mTASK predicts that YSbO4 [P2_1/c] has a calculated minimum direct band gap of 4.059 eV.